Simulation summary

TiPtAl2 intermetallic (space group P4/mmm, tetragonal)
functional: r2SCAN
formation energy: -0.76 eV per atom

NaSrCaInBr6 (space group R3)
functional: LDA
remark: doubtful: it relaxed to a cell whose proportions differ from the given one's by over 8%
volume: 30.5 Å³ per atom

As1 Ge4 Li2 Sb5 (space group Cm, monoclinic)
functional: HSE06
formation energy: -0.07 eV per atom

Al1 As1 B2 P2 (space group I-4m2, tetragonal), under biaxial strain of +2% in the (001) plane, other dimensions fixed
functional: GW (G0W0 from r²SCAN)
calculated smallest direct gap: 1.585 eV

K1 S1 Se1 Y1 (space group R3m, rhombohedral)
functional: r2SCAN
volume: 27.4 Å³ per atom

Sn3MgO4 (space group Amm2), +1.5% shear strain between [010] and [100]
functional: GLLB-SC
calculated smallest direct gap: 3.231 eV

Ti6PtAg intermetallic (space group Pm-3, cubic)
functional: PET-OMAD-S (machine-learned potential)
volume: 15.8 Å³ per atom

Ba1 O7 Te2 Zn1 (space group Ama2, orthorhombic), under an applied pressure of 5 GPa
functional: HSE06
calculated band gap: 3.80 eV

CdHgSeTe (space group P3m1)
functional: r2SCAN
lattice constant a: 4.502 Å
lattice constant c: 14.70 Å
density: 6.688 g/cm³
mean distance to the nearest neighbour: 2.728 Å

Pt2Al intermetallic (space group Fm-3m, cubic)
functional: r2SCAN
remark: without LO-TO splitting
highest zone-center phonon: 358 cm⁻¹

Ag2 O5 Sc2 Se2 Sr3 (space group I4/mmm, tetragonal)
functional: MACE-MPA-0 (machine-learned potential)
lowest optical phonon at the zone centre (negative if imaginary): -69.01 cm⁻¹

BiGaF6 (bismuth gallium fluoride) (space group R-3, rhombohedral)
functional: PBE0+SOC
remark: without LO-TO splitting
highest zone-center phonon: 602 cm⁻¹